Calculated properties

* WVS₂Se₂ [P6̄m2]: PBE+D3(BJ) net moment 0.11 μB per atom
* Ti₃Co₃Ge₂Si [P6̄]: DFT (r2SCAN) energy of formation -0.61 eV per atom
* SnSiO4 [Cmmm], -0.5% biaxial strain in the (001) plane: PET-OMAD-S (machine-learned potential) energy relative to the unstrained cell 0.646 meV/atom, mean in-plane stress, positive in tension -2.109 GPa
* ZrVN₂ [R3̄m]: DFT (r2SCAN) volume 10.4 Å³ per atom
* NbWMo₂S₈ [P6̄m2], at 1.5 GPa: r2SCAN+rVV10+SOC volume 17.9 Å³ per atom
* Li₄NbO₄ [I4/m], -3% uniaxial strain along [100]: DFT-PBEsol (remark: doubtful) density of states within about 0.2 eV of the Fermi level 0.029 states/eV per atom
* Mn₂STe [P2₁/m], -2.4% uniaxial strain along [001], other dimensions held: DFT-PBE (remark: doubtful) density of states within about 0.2 eV of the Fermi level 0.117 states/eV per atom
* CdVSb₂ [R3m]: DFT-PBEsol energy of formation 0.40 eV per atom
* scandium(III) telluride [R3̄m]: SevenNet-l3i5+D3(BJ) (machine-learned potential) shear modulus (Hill average) 17.13 GPa, Young's modulus (Hill average) 42.79 GPa, elastic constant C11 54.44 GPa, elastic constant C12 12.74 GPa, elastic constant C13 18.92 GPa, elastic constant C33 46.04 GPa
* BaW₆O₁₈ [P6mm]: DFT (r2SCAN) calculated band gap 0.00 eV
* hcp gold [P6₃/mmc], +1% biaxial strain in the (11-20) plane: EAM (force field) lowest optical phonon at the zone centre (negative if imaginary) 43.09 cm⁻¹
* SnPb7 [Pmm2]: DFT (LDA) energy of formation 0.19 eV per atom